DFT results

| Compound | Symmetry | Case | Functional | Remark | P 2p core-level shift relative to the perfect crystal [eV] |
|---|---|---|---|---|---|
| zinc-blende GaP | F-43m | Cd on Ga's site next to S on P's site, charge 0, atom: P with 3 Ga at 2.32 to 2.33 Å and 1 Cd at 2.48 Å, 2.5 Å from the defect | PBEsol ΔSCF on r2SCAN geometries | such values missed their lab check, which had only other elements; one k-point can split like atoms by about 0.3 eV | -0.35 |